DFT results

crystal & space group & system & theory & average outward breathing displacement of the defect's nearest neighbours [angstrom] & largest displacement of a host atom [angstrom] \\
\hline
Cd4HgZn3Se8 & P3m1, #156 & Hg_Zn^0 (site 2 of 3), simulation box of 48 atoms & DFT-r2SCAN & 0.174 & 0.180 \\